{"compound": "amorphous InGaZnO4 of low density (5.24 g/cm³)", "system": "O atom (bonded to 1 In, 1 Ga and 1 Zn; to 2 In and 1 Zn without the defect; 1.66 Å from the defect) at an O vacancy (charge +2; the missing O was bonded to 1 In, 1 Ga and 1 Zn; nearest metals Ga at 2.1 Å, In at 2.4 Å, Zn at 2.4 Å, Zn at 2.8 Å and In at 3.2 Å)", "method": "r2SCAN meta-GGA", "remark": "not checked against measurements; a learned potential made the glass; without the cell's charged background, about 0.2 eV higher per unit of positive charge; with the core hole its sign may differ", "initial-state chemical shift of the O 1s binding energy from its mean in the defect-free film [eV]": 0.00, "initial-state O 1s core-level binding energy shift relative to the same atom in the defect-free structure [eV]": 0.18}